First-principles data

Calculations on adsorbed CH3F on Ni/Si-terminated NiSi(111) with detailed balance with unit sticking on rev-vdW-DF2 (remark: this method missed its lab check on binding energies) yield a log10 of the desorption rate constant in s⁻¹ (200 °C) of 12.0, a log10 of the desorption rate constant in s⁻¹ (300 °C) of 12.2 and a log10 of the desorption rate constant in s⁻¹ (400 °C) of 12.3.

With detailed balance with unit sticking on rev-vdW-DF2, we obtain for SiF2 adsorbed on Si-terminated hexagonal MoSi2(10-11) (remark: this method missed its lab check on binding energies) a log10 of the desorption rate constant in s⁻¹ (200 °C) of -4.9, a log10 of the desorption rate constant in s⁻¹ (300 °C) of -1.2 and a log10 of the desorption rate constant in s⁻¹ (400 °C) of 1.4.

With detailed balance with unit sticking on optB88-vdW//rev-vdW-DF2, we obtain for SiI4* on Si-terminated C54-TiSi2(111) (remark: the same calculation in rev-vdW-DF2 missed its lab check on binding energies) a log10 of the desorption rate constant in s⁻¹ (200 °C) of 8.3, a log10 of the desorption rate constant in s⁻¹ (300 °C) of 9.7 and a log10 of the desorption rate constant in s⁻¹ (400 °C) of 10.7.

Calculations on adsorbed NHNH on N/Ti-terminated TiN(100) with detailed balance with unit sticking on rev-vdW-DF2 (remark: this method missed its lab check on binding energies) yield a log10 of the desorption rate constant in s⁻¹ (200 °C) of -3.9, a log10 of the desorption rate constant in s⁻¹ (300 °C) of -0.3 and a log10 of the desorption rate constant in s⁻¹ (400 °C) of 2.2.

With detailed balance with unit sticking on RPBE//rev-vdW-DF2, we obtain for adsorbed CH2NH on Al/Sc-terminated Al3Sc(111) (remark: the same calculation in rev-vdW-DF2 missed its lab check on binding energies) a log10 of the desorption rate constant in s⁻¹ (200 °C) of 4.2, a log10 of the desorption rate constant in s⁻¹ (300 °C) of 6.5 and a log10 of the desorption rate constant in s⁻¹ (400 °C) of 8.1.

Calculations on adsorbed cyclopentadiene (C5H6) on Ru(10-15) with detailed balance with unit sticking on RPBE//rev-vdW-DF2 (remark: the same calculation in rev-vdW-DF2 missed its lab check on binding energies) yield a log10 of the desorption rate constant in s⁻¹ (200 °C) of 1.0, a log10 of the desorption rate constant in s⁻¹ (300 °C) of 3.8 and a log10 of the desorption rate constant in s⁻¹ (400 °C) of 5.8.

Calculations on Pt(CH3)3Cp adsorbed on Si-terminated PtSi(011) (axes b < a < c) with detailed balance with unit sticking on r²SCAN+rVV10//rev-vdW-DF2 (remark: the same calculation in rev-vdW-DF2 missed its lab check on binding energies) yield a log10 of the desorption rate constant in s⁻¹ (200 °C) of 7.2, a log10 of the desorption rate constant in s⁻¹ (300 °C) of 9.0 and a log10 of the desorption rate constant in s⁻¹ (400 °C) of 10.2.

With detailed balance with unit sticking on rev-vdW-DF2, we obtain for MoOF4 adsorbed on Mo(110) (remark: this method missed its lab check on binding energies) a log10 of the desorption rate constant in s⁻¹ (200 °C) of -20.1, a log10 of the desorption rate constant in s⁻¹ (300 °C) of -13.5 and a log10 of the desorption rate constant in s⁻¹ (400 °C) of -8.9.

Calculations on Al(N(CH3)2)2(CH3) adsorbed on Al-terminated Al3Ta(110) with detailed balance with unit sticking on RPBE//rev-vdW-DF2 (remark: the same calculation in rev-vdW-DF2 missed its lab check on binding energies) yield a log10 of the desorption rate constant in s⁻¹ (200 °C) of 7.4, a log10 of the desorption rate constant in s⁻¹ (300 °C) of 9.7 and a log10 of the desorption rate constant in s⁻¹ (400 °C) of 11.3.

Calculations on the Si-terminated TiSi(210) slab with HCl adsorbed (bulk axes b < c < a) with detailed balance with unit sticking on optB88-vdW//rev-vdW-DF2 (remark: the same calculation in rev-vdW-DF2 missed its lab check on binding energies) yield a log10 of the desorption rate constant in s⁻¹ (200 °C) of 9.7, a log10 of the desorption rate constant in s⁻¹ (300 °C) of 10.5 and a log10 of the desorption rate constant in s⁻¹ (400 °C) of 11.0.

With detailed balance with unit sticking on optB88-vdW//rev-vdW-DF2, we obtain for CH2CNH adsorbed on Rh(111) (remark: the same calculation in rev-vdW-DF2 missed its lab check on binding energies) a log10 of the desorption rate constant in s⁻¹ (200 °C) of -5.0, a log10 of the desorption rate constant in s⁻¹ (300 °C) of -0.9 and a log10 of the desorption rate constant in s⁻¹ (400 °C) of 1.9.

Calculations on AlBr on the (110) surface of tungsten with detailed balance with unit sticking on optB88-vdW//rev-vdW-DF2 (remark: the same calculation in rev-vdW-DF2 missed its lab check on binding energies) yield a log10 of the desorption rate constant in s⁻¹ (200 °C) of -13.0, a log10 of the desorption rate constant in s⁻¹ (300 °C) of -8.0 and a log10 of the desorption rate constant in s⁻¹ (400 °C) of -4.5.

Calculations on Ir(cod)Cp adsorbed on Ir(111) (cod: 1,5-cyclooctadiene) with detailed balance with unit sticking on rev-vdW-DF2 (remark: this method missed its lab check on binding energies) yield a log10 of the desorption rate constant in s⁻¹ (200 °C) of 4.9, a log10 of the desorption rate constant in s⁻¹ (300 °C) of 7.2 and a log10 of the desorption rate constant in s⁻¹ (400 °C) of 8.8.

Calculations on CH3C(O)NCH2 on the (111) surface of nickel with detailed balance with unit sticking on optB88-vdW//rev-vdW-DF2 (remark: the same calculation in rev-vdW-DF2 missed its lab check on binding energies) yield a log10 of the desorption rate constant in s⁻¹ (200 °C) of -3.6, a log10 of the desorption rate constant in s⁻¹ (300 °C) of 0.3 and a log10 of the desorption rate constant in s⁻¹ (400 °C) of 3.0.

With detailed balance with unit sticking on optB88-vdW//rev-vdW-DF2, we obtain for adsorbed SiHCl3 on Si-terminated tetragonal WSi2(112) (remark: the same calculation in rev-vdW-DF2 missed its lab check on binding energies) a log10 of the desorption rate constant in s⁻¹ (200 °C) of 11.2, a log10 of the desorption rate constant in s⁻¹ (300 °C) of 11.9 and a log10 of the desorption rate constant in s⁻¹ (400 °C) of 12.4.

With detailed balance with unit sticking on rev-vdW-DF2, we obtain for Ni(acac)2 adsorbed on Si-terminated NiSi2(111) (acac: acetylacetonate) (remark: this method missed its lab check on binding energies) a log10 of the desorption rate constant in s⁻¹ (200 °C) of -0.3, a log10 of the desorption rate constant in s⁻¹ (300 °C) of 2.9 and a log10 of the desorption rate constant in s⁻¹ (400 °C) of 5.2.

Calculations on AlHI2 on the (111) surface of copper with detailed balance with unit sticking on r²SCAN+rVV10//rev-vdW-DF2 (remark: the same calculation in rev-vdW-DF2 missed its lab check on binding energies) yield a log10 of the desorption rate constant in s⁻¹ (200 °C) of -11.8, a log10 of the desorption rate constant in s⁻¹ (300 °C) of -6.9 and a log10 of the desorption rate constant in s⁻¹ (400 °C) of -3.5.

Calculations on Zn(C2H5)(acac) adsorbed on Co(0001) (acac: acetylacetonate) with detailed balance with unit sticking on r²SCAN+rVV10//rev-vdW-DF2 (remark: the same calculation in rev-vdW-DF2 missed its lab check on binding energies; a bond is so stretched that an adsorbate may be little more than its pieces; some starts fell apart, so it may be short-lived) yield a log10 of the desorption rate constant in s⁻¹ (200 °C) of -1.4, a log10 of the desorption rate constant in s⁻¹ (300 °C) of 2.2 and a log10 of the desorption rate constant in s⁻¹ (400 °C) of 4.6.

With detailed balance with unit sticking on rev-vdW-DF2, we obtain for the CH3I adsorbate on the mixed molybdenum/nitrogen termination of beta-Mo2N(001) (remark: this method missed its lab check on binding energies) a log10 of the desorption rate constant in s⁻¹ (200 °C) of 3.2, a log10 of the desorption rate constant in s⁻¹ (300 °C) of 5.2 and a log10 of the desorption rate constant in s⁻¹ (400 °C) of 6.5.

Calculations on an Al(CH3)Br2 adsorbate on γ-phase TiAl(110) with Al termination with detailed balance with unit sticking on r²SCAN+rVV10//rev-vdW-DF2 (remark: the same calculation in rev-vdW-DF2 missed its lab check on binding energies; some starts fell apart, so it may be short-lived; the slab's lower magnetic state isn't used) yield a log10 of the desorption rate constant in s⁻¹ (200 °C) of -2.5, a log10 of the desorption rate constant in s⁻¹ (300 °C) of 0.9 and a log10 of the desorption rate constant in s⁻¹ (400 °C) of 3.2.

Calculations on SiO on the silicon-terminated IrSi(011) surface, Miller index referred to axes b < a < c with detailed balance with unit sticking on r²SCAN+rVV10//rev-vdW-DF2 (remark: the same calculation in rev-vdW-DF2 missed its lab check on binding energies) yield a log10 of the desorption rate constant in s⁻¹ (200 °C) of -21.5, a log10 of the desorption rate constant in s⁻¹ (300 °C) of -14.8 and a log10 of the desorption rate constant in s⁻¹ (400 °C) of -10.2.

Calculations on HMe-amd adsorbed on Sc/Si-terminated ScSi(010) (axes c < a < b) (HMe-amd: N,N'-dimethylacetamidine) with detailed balance with unit sticking on rev-vdW-DF2 (remark: this method missed its lab check on binding energies; the program warned about an electronic state) yield a log10 of the desorption rate constant in s⁻¹ (200 °C) of 1.1, a log10 of the desorption rate constant in s⁻¹ (300 °C) of 4.1 and a log10 of the desorption rate constant in s⁻¹ (400 °C) of 6.2.

Calculations on surface-bound CoCl2 on silicon-terminated CoSi2(111) with detailed balance with unit sticking on r²SCAN+rVV10//rev-vdW-DF2 (remark: the same calculation in rev-vdW-DF2 missed its lab check on binding energies) yield a log10 of the desorption rate constant in s⁻¹ (200 °C) of -13.6, a log10 of the desorption rate constant in s⁻¹ (300 °C) of -8.2 and a log10 of the desorption rate constant in s⁻¹ (400 °C) of -4.4.

With detailed balance with unit sticking on optB88-vdW//rev-vdW-DF2, we obtain for Al(CH3CH(CH2)CH3)2Cp adsorbed on Al-terminated θ-CuAl2(001) (remark: the same calculation in rev-vdW-DF2 missed its lab check on binding energies) a log10 of the desorption rate constant in s⁻¹ (200 °C) of 4.3, a log10 of the desorption rate constant in s⁻¹ (300 °C) of 7.0 and a log10 of the desorption rate constant in s⁻¹ (400 °C) of 8.8.

Calculations on adsorbed CH3CH(CH3)CH3 on Al/Ir-terminated IrAl(110) with detailed balance with unit sticking on r²SCAN+rVV10//rev-vdW-DF2 (remark: the same calculation in rev-vdW-DF2 missed its lab check on binding energies) yield a log10 of the desorption rate constant in s⁻¹ (200 °C) of 9.6, a log10 of the desorption rate constant in s⁻¹ (300 °C) of 10.6 and a log10 of the desorption rate constant in s⁻¹ (400 °C) of 11.2.

Calculations on adsorbed CH3I on Co/Si-terminated CoSi(100) with detailed balance with unit sticking on r²SCAN+rVV10//rev-vdW-DF2 (remark: the same calculation in rev-vdW-DF2 missed its lab check on binding energies; the slab's lower magnetic state isn't used) yield a log10 of the desorption rate constant in s⁻¹ (200 °C) of 3.8, a log10 of the desorption rate constant in s⁻¹ (300 °C) of 5.7 and a log10 of the desorption rate constant in s⁻¹ (400 °C) of 7.0.

Calculations on Ta(CH3)3Cl2(ads) on nitrogen-terminated ε-TaN(10-11) with detailed balance with unit sticking on optB88-vdW//rev-vdW-DF2 (remark: the same calculation in rev-vdW-DF2 missed its lab check on binding energies; some starts fell apart, so it may be short-lived) yield a log10 of the desorption rate constant in s⁻¹ (200 °C) of -16.5, a log10 of the desorption rate constant in s⁻¹ (300 °C) of -10.1 and a log10 of the desorption rate constant in s⁻¹ (400 °C) of -5.6.

With detailed balance with unit sticking on rev-vdW-DF2, we obtain for EtCpH adsorbed on Al-terminated RuAl(100) (EtCpH: 1-ethylcyclopentadiene) (remark: this method missed its lab check on binding energies) a log10 of the desorption rate constant in s⁻¹ (200 °C) of 3.0, a log10 of the desorption rate constant in s⁻¹ (300 °C) of 5.7 and a log10 of the desorption rate constant in s⁻¹ (400 °C) of 7.6.